{"compound": "the reaction Ir(MeCp)(cod)* + O* → Ir(cyclo[CCH2CH2CHCHCH2CH2CH])(MeCp)* + OH* on Ir(211) precovered with 7.7 O per nm²", "system": "1.82 nm² cell, cod: 1,5-cyclooctadiene", "method": "harmonic transition-state theory on RPBE//rev-vdW-DF2", "remark": "an adsorbed state may be short-lived; may be too fast, as any rise to the separated fragments isn't counted", "lg(kf/s⁻¹) at 200 °C, site-normalised, unit coverages": -1.7, "lg(kf/s⁻¹) at 300 °C, site-normalised, unit coverages": 0.9, "lg(kf/s⁻¹) at 400 °C, site-normalised, unit coverages": 2.7}
{"compound": "the reaction Ru(acac)2(CO)2* → Ru(acac)2(CO)* + CO* on Al-terminated RuAl(100) precovered with 11.2 H per nm²", "system": "1.61 nm² cell, acac: acetylacetonate", "method": "harmonic transition-state theory on rev-vdW-DF2", "remark": "this method missed its lab check on clean surfaces' barriers; may be too fast, as any rise to the separated fragments isn't counted", "log10(kf/s⁻¹) at 200 °C": 2.5, "log10(kf/s⁻¹) at 300 °C": 4.5, "log10(kf/s⁻¹) at 400 °C": 5.8}
{"compound": "the reaction Ru(hfac)2(CO)2* → Ru(CF3C(O)CC(CF3)O)(hfac)(CO)2* + H* on Ru(0001) precovered with 13.2 Al per nm²", "system": "1.59 nm² cell, hfac: hexafluoroacetylacetonate", "method": "harmonic transition-state theory on optB88-vdW//rev-vdW-DF2", "remark": "the same calculation in rev-vdW-DF2 missed its lab check on clean surfaces' barriers; the surface itself rearranges; an adsorbed state may be short-lived; the barrier may be too high, as the path starts above the reactants' lowest state; the layer rearranges into a higher form than its reference, and a lower one may exist; the search may have missed a lower arrangement of the layer; may be too fast, as any rise to the separated fragments isn't counted", "log10(kf/s⁻¹) at 200 °C": -2.7, "log10(kf/s⁻¹) at 300 °C": 0.0, "log10(kf/s⁻¹) at 400 °C": 1.9}
{"compound": "reaction Ti(N(CH3)2)4* → Ti(CH3NCH2)(N(CH3)2)3* + H* on Si-terminated C54-TiSi2(111) precovered with 8.8 Si per nm²", "system": "in-plane cell area 1.82 nm²", "method": "harmonic transition-state theory on optB88-vdW//rev-vdW-DF2", "remark": "the same calculation in rev-vdW-DF2 missed its lab check on clean surfaces' barriers; the search may have missed a lower arrangement of the layer; may be too fast, as any rise to the separated fragments isn't counted", "log10(kf/s⁻¹) at 200 °C": 2.3, "log10(kf/s⁻¹) at 300 °C": 4.2, "log10(kf/s⁻¹) at 400 °C": 5.5, "reactive sticking coefficient at 300 °C (log10)": -1.4}
{"compound": "reaction Rh(cod)(Cp)* → Rh(Cp)* + cod* on Rh(111) precovered with 7.6 O per nm²", "system": "1.57 nm² cell, cod: 1,5-cyclooctadiene", "method": "harmonic transition-state theory on optB88-vdW//rev-vdW-DF2", "remark": "the same calculation in rev-vdW-DF2 missed its lab check on clean surfaces' barriers; the layer rearranges into a higher form than its reference, and a lower one may exist; the layer has a lower arrangement that the search missed; the saddle has no imaginary mode on a rigid slab; the search may have missed a lower arrangement of the layer; DFT didn't follow the whole path; may be too fast, as any rise to the separated fragments isn't counted", "log10(kf/s⁻¹) at 200 °C": -7.7, "log10(kf/s⁻¹) at 300 °C": -4.2, "log10(kf/s⁻¹) at 400 °C": -1.7}
{"compound": "SiH₄* → SiH₃* + H* on Ni/Si-terminated NiSi(111) with 1.7 preadsorbed CH₂CHCH₂ per nm²", "system": "in-plane cell area 1.16 nm²", "method": "harmonic transition-state theory on optB88-vdW//rev-vdW-DF2", "remark": "the same calculation in rev-vdW-DF2 missed its lab check on clean surfaces' barriers; it may split as it lands", "log10(kf/s⁻¹) at 200 °C": 11.0, "log10(kf/s⁻¹) at 300 °C": 11.2, "log10(kf/s⁻¹) at 400 °C": 11.3}
{"compound": "reaction MoO2(acac)2* → MoO2(acac)* + acac* on Mo(110) precovered with 24.0 B per nm²", "system": "1.75 nm² cell, acac: acetylacetonate", "method": "harmonic transition-state theory on optB88-vdW//rev-vdW-DF2", "remark": "the same calculation in rev-vdW-DF2 missed its lab check on clean surfaces' barriers; a ligand has nearly left the adsorbed molecule; the search may have missed a lower arrangement of the layer; the saddle is mainly another motion than the bond's breaking; may be too fast, as any rise to the separated fragments isn't counted", "log10(kf/s⁻¹) at 200 °C": 0.6, "log10(kf/s⁻¹) at 300 °C": 2.8, "log10(kf/s⁻¹) at 400 °C": 4.4}
{"compound": "the reaction SiH3Cl* → SiH2Cl* + H* on Si-terminated CoSi2(111) precovered with 3.6 CO per nm²", "system": "1.12 nm² cell", "method": "harmonic transition-state theory on r²SCAN+rVV10//rev-vdW-DF2", "remark": "the same calculation in rev-vdW-DF2 missed its lab check on clean surfaces' barriers; DFT didn't follow the whole path", "log10(kf/s⁻¹) at 200 °C": 4.2, "log10(kf/s⁻¹) at 300 °C": 5.5, "log10(kf/s⁻¹) at 400 °C": 6.5, "lg(k_rev/s⁻¹) at 300 °C, site-normalised, unit coverages": 1.4, "log₁₀ of the reaction probability per gas-surface collision at 300 °C, without blocking by the layer": -6.5}
{"compound": "elementary step AlH(acac)* → AlH* + acac* over the Pt(111) slab", "system": "acac: acetylacetonate", "method": "harmonic transition-state theory on optB88-vdW//rev-vdW-DF2", "remark": "the same calculation in rev-vdW-DF2 missed its lab check on barriers; a pose with a barely broken bond is lower; DFT didn't follow the whole path", "log10(kf/s⁻¹) at 200 °C": -0.8, "log10(kf/s⁻¹) at 300 °C": 1.9, "log10(kf/s⁻¹) at 400 °C": 3.7}
{"compound": "the reaction Zr(CH3)Br3* + H* → ZrBr3* + CH4* on Al-terminated D023-ZrAl3(110)", "method": "harmonic transition-state theory on RPBE//rev-vdW-DF2", "lg(kf/s⁻¹) at 200 °C, site-normalised, unit coverages": 4.2, "lg(kf/s⁻¹) at 300 °C, site-normalised, unit coverages": 5.8, "lg(kf/s⁻¹) at 400 °C, site-normalised, unit coverages": 7.0, "lg(k_rev/s⁻¹) at 300 °C, site-normalised, unit coverages": 2.5}
{"compound": "cyclo[CH₂CH₂CHCHCH₂CHCHCH]* → cyclo[CH₂CH₂CHCHCHCHCHCH]* + H* on the Al/Cu-terminated η2-CuAl(001) surface (axes b < c < a)", "method": "harmonic transition-state theory on rev-vdW-DF2", "remark": "this method missed its lab check on barriers", "log10(kf/s⁻¹) at 200 °C": 5.4, "log10(kf/s⁻¹) at 300 °C": 6.8, "log10(kf/s⁻¹) at 400 °C": 7.9, "lg(k_rev/s⁻¹) at 300 °C, site-normalised, unit coverages": 4.6}
{"compound": "dissociation of adsorbed SiH₃Cl into adsorbed SiH₂Cl and H on F-covered, Si-terminated tetragonal MoSi₂(112) (16.9 F nm⁻²)", "system": "in-plane cell area 1.24 nm²", "method": "harmonic transition-state theory on rev-vdW-DF2", "remark": "this method missed its lab check on clean surfaces' barriers; the surface itself rearranges; the layer has a lower arrangement that the search missed; the layer rearranges into a higher form than its reference, and a lower one may exist; may include a further rebuilding of the surface", "log10(kf/s⁻¹) at 200 °C": -8.0, "log10(kf/s⁻¹) at 300 °C": -4.7, "log10(kf/s⁻¹) at 400 °C": -2.3}
{"compound": "the reaction W(CH3)(CH)* → W(CH3)* + CH* on W(110)", "method": "harmonic transition-state theory on optB88-vdW//rev-vdW-DF2", "remark": "the same calculation in rev-vdW-DF2 missed its lab check on barriers", "log10(kf/s⁻¹) at 200 °C": 5.7, "log10(kf/s⁻¹) at 300 °C": 7.3, "log10(kf/s⁻¹) at 400 °C": 8.4, "lg(k_rev/s⁻¹) at 300 °C, site-normalised, unit coverages": 6.5}
{"compound": "reaction SiH₂Cl₂* → SiH₂Cl* + Cl* on Si-terminated Mo₃Si(110) precovered with 3.7 N(CH₃)₂ per nm²", "system": "in-plane cell area 1.35 nm²", "method": "harmonic transition-state theory on RPBE//rev-vdW-DF2", "remark": "the layer rearranges into a higher form than its reference, and a lower one may exist; the search may have missed a lower arrangement of the layer", "log10(kf/s⁻¹) at 200 °C": 4.6, "log10(kf/s⁻¹) at 300 °C": 6.0, "log10(kf/s⁻¹) at 400 °C": 7.0, "lg(k_rev/s⁻¹) at 300 °C, site-normalised, unit coverages": 10.1, "log₁₀ of the reaction probability per gas-surface collision at 300 °C, without blocking by the layer": -9.6}
{"compound": "CH₂CCHNH* → CH₂CCHN* + H* on Al/Cu-terminated θ-CuAl₂(101)", "method": "harmonic transition-state theory on optB88-vdW//rev-vdW-DF2", "remark": "the same calculation in rev-vdW-DF2 missed its lab check on barriers", "log10(kf/s⁻¹) at 200 °C": -5.4, "log10(kf/s⁻¹) at 300 °C": -2.2, "log10(kf/s⁻¹) at 400 °C": 0.2}
{"compound": "reaction NiCp(NO)* + H* → Ni(NO)* + CpH* on Al-terminated NiAl(100)", "method": "harmonic transition-state theory on optB88-vdW//rev-vdW-DF2", "remark": "the same calculation in rev-vdW-DF2 missed its lab check on barriers; an adsorbate's ring lies on the surface, and has nearly left its metal; only an estimate, as no saddle converged", "lg(kf/s⁻¹) at 200 °C, site-normalised, unit coverages": -9.5, "lg(kf/s⁻¹) at 300 °C, site-normalised, unit coverages": -5.5, "lg(kf/s⁻¹) at 400 °C, site-normalised, unit coverages": -2.6}
{"compound": "reaction HfCp(NH)Cl2* + H* → HfCp(NH)Cl* + HCl* on Hf/N-terminated HfN(100)", "method": "harmonic transition-state theory on r²SCAN+rVV10//rev-vdW-DF2", "remark": "the same calculation in rev-vdW-DF2 missed its lab check on barriers; the surface itself rearranges; freeing the products takes more than this barrier; only an estimate, as no saddle converged; a reactant or product has no intact minimum", "lg(kf/s⁻¹) at 200 °C, site-normalised, unit coverages": -11.4, "lg(kf/s⁻¹) at 300 °C, site-normalised, unit coverages": -7.2, "lg(kf/s⁻¹) at 400 °C, site-normalised, unit coverages": -4.3}
{"compound": "dissociation of adsorbed SiFI into adsorbed SiI and F on the Si/Ti-terminated Ti₅Si₃(0001) surface", "method": "harmonic transition-state theory on RPBE//rev-vdW-DF2", "remark": "the program warned about an electronic state; the barrier may be too low, as DFT didn't follow the whole path", "log10(kf/s⁻¹) at 200 °C": 10.1, "log10(kf/s⁻¹) at 300 °C": 10.6, "log10(kf/s⁻¹) at 400 °C": 11.0, "lg(k_rev/s⁻¹) at 300 °C, site-normalised, unit coverages": 5.3}